1. famatinite-type Cu3AsSe4: HSE06 hybrid DFT (remark: doubtful) calculated band gap 0.40 eV [lab value: band gap = 0.88 eV (298 K)]
2. Sc2AlN3 in Pmmm, orthorhombic: PET-OMat-S (machine-learned potential) bulk modulus 208 GPa
3. BaPt3Si2 in P6/mmm, hexagonal: PET-OMat-S (machine-learned potential) elastic constant C44 38.69 GPa, Poisson's ratio (Hill average) 0.389
4. Sn5GeSi3C3 in Cm, monoclinic, ε_biax = +2% in the (010) plane, all other strains zero: r2SCAN meta-GGA mean distance to the nearest neighbour 2.254 Å, shortest distance from Si to its first shell of neighbours 2.351 Å, longest distance from Si to its first shell of neighbours 2.671 Å
5. VPt2S6 in C2/m, monoclinic: HSE06+D3(BJ) density of states within about 0.2 eV of the Fermi level 0.129 states/eV per atom, spin polarisation near the Fermi level 44.34 %, largest spin moment on one atom 1.174 μB
6. Fe3Al2Pb in P-6m2: AM05 density of states within about 0.2 eV of the Fermi level 0.443 states/eV per atom, spin polarisation near the Fermi level -30.42 %, largest spin moment on one atom 1.960 μB
7. CrB-type VB in Cmcm, -1.2% biaxial strain in the (100) plane: optB88-vdW (remark: without LO-TO splitting) highest zone-center phonon 778 cm-1
8. RhIn2 in Cmc21, orthorhombic, uniaxially strained by -3% along [001]: DFT (PBEsol) volume 21.6 Å³/atom
9. Ca3PdAg2 in P4/mmm, tetragonal: HSE06 hybrid DFT volume 24.8 Å³/atom
10. Y2AuGe in Amm2, on the lattice of Y2PdGe: HSE06 hybrid DFT calculated band gap 0.00 eV
11. Cd2GaAl2 in P2/m, monoclinic: PET-OMat-S (machine-learned potential) volume 20.5 Å³/atom
12. K3BiSe4 in Cmmm, orthorhombic: DFT (PBEsol) lowest optical phonon at the zone centre (negative if imaginary) 27.18 cm⁻¹
13. Na2ZnGeSe4 in Pc, monoclinic: r2SCAN meta-GGA elastic Debye temperature 167.7 K
14. Mg4SnSe2Te3 in R3m, -2% biaxial strain in the (0001) plane: HISS+SOC calculated band gap 0.41 eV
15. SeO2 in P212121, orthorhombic: DFT (PBEsol) (remark: doubtful) mean lattice thermal conductivity at 300 K 1.343 W/(m K), mean lattice thermal conductivity at 300 K with a single isotope of each element 1.347 W/(m K)
16. PtSnS2Te2 in P3m1: r²SCAN+D3(BJ) (remark: without LO-TO splitting) highest zone-center phonon 307 cm-1
17. B1 AlN, ε_biax = -3% in the (110) plane, all other strains zero: QSGW calculated band gap 6.90 eV [lab value: unstrained AlN (2H, P63mc): band gap = 6.2 eV (300 K)]
18. Sr2IrPdN2 in Pmmm, orthorhombic: DFT (PBEsol) calculated band gap 0.00 eV
19. RbY2TlTe4 in P-6m2, hexagonal: vdW-DF-C09 electron effective mass 0.54 m_e
20. K2AuBr2Cl2 in Cmmm: DFT (PBEsol) bulk modulus 13 GPa
21. Cu5In in C2/m, monoclinic, -1.5% (001) biaxial strain: r2SCAN meta-GGA volume 12.8 Å³/atom
22. ZrNb2C in Cmmm, orthorhombic: DFT (PBEsol) density of states within about 0.2 eV of the Fermi level 0.599 states/eV per atom, mean Fermi velocity 3.233 10⁵ m/s, Drude plasma energy (mean over directions) 3.945 eV, resistivity times mean free path, ρλ (mean over directions) 14.23 10⁻¹⁶ Ω m²
23. Ta2WTi2C5 in P3m1, trigonal, in the unit cell of Ta2WMo2C5: HSE06 hybrid DFT density of states within about 0.2 eV of the Fermi level 0.321 states/eV per atom
24. YTaGe in P4/nmm, tetragonal: vdW-DF3-opt2 volume 20.7 Å³/atom